Calculated properties

DFT-HSE06 run on NaLi2Sc6Nb3N12 [Fmm2] finished: density = 4.720 g/cm³, mean nearest-neighbour (NN) spacing = 2.066 Å, a-axis length = 6.248 Å, lattice parameter b = 9.034 Å, lattice constant c = 18.78 Å, average distance between Li and its 6 nearest neighbours = 2.276 Å
DFT-HSE06 run on TiRh3 [Pm-3m], Bi substituting for Ti, 25% Bi finished: density of states N(E) averaged over approximately EF ± 0.4 eV = 0.474 states/eV per atom
PET-MAD-S 1.6 (machine-learned potential) run on Ca2AgInSe4 [I-42m] finished: bulk modulus K = 39 GPa
EAM (force field) run on W2PtPd3 [Pmm2] (remark: without LO-TO splitting) finished: highest phonon wavenumber at q = 0 (without LO–TO splitting) = 182 cm^-1
PET-MAD-S 1.6 (machine-learned potential) run on CaSb7Te6 [Cm], middle pair finished: E_int of the pair (< 0 for attraction) = 1.827 eV
PBEsol+SOC run on GdPd2GaSi2 [Cmmm] finished: magnetization M = 1.15 μ_B/atom
DFT-HSE06 run on GeSi11 [P31m] finished: computed maximum bandgap in the neighbourhood of the Fermi energy = 0.963 eV, computed occupied-unoccupied gap = 0.963 eV
DFT-r2SCAN run on Sc4C2SbTe [P-6m2], neutral Sb_Sc defect (site 2 of 2), 32-atom cell finished: density of states N(E) averaged over approximately EF ± 0.4 eV = 0.332 states/eV per atom